Cs2F5MoO (#107) was studied in HSEsol, where its net moment equals 0.1 μB per atom.
TlCoBiCl6 (P312) was studied in DFT-PBEsol, where its net moment equals 0.3 μB per atom.
A (100)-oriented film of Fe4Ge2Y (about 7 Å thick, with Pb for the outermost Ge) was studied in AM05, where its net moment equals 0.8 μB per atom.
Within DFT-PBEsol, CrMn4Ti3 (#123) is found to have a net moment of 0.1 μB per atom.
NbNi8 (#139) was studied in DFT-r2SCAN, where its net moment equals 0.3 μB per atom.
CoCu2Ni (#160) was studied in DFT-HSE06, where its net moment equals 0.7 μB per atom.
Within DFT-PBEsol, AsMn4PSb2 (#6) is found to have a net moment of 0.9 μB per atom.
CGa2Mn2Sc2 (010) (#12) (4.9 Å film) was studied in DFT-PBEsol, where its net moment equals 0.5 μB per atom.
Within HSE06+D3(BJ), a sheet of PuI3 (Cmcm) (1 layer) is found to have a net moment of 1.2 μB per atom.
Within DFT-r2SCAN, AlCoU (#189) (remark: doubtful) is found to have a net moment of 0.5 μB per atom.
Within DFT-HSE06, BiNi2O8Sb (#44) is found to have a net moment of 0.2 μB per atom.
Gd2Tl (P63/mmc) was studied in DFT-PBEsol, where its net moment equals 5.0 μB per atom.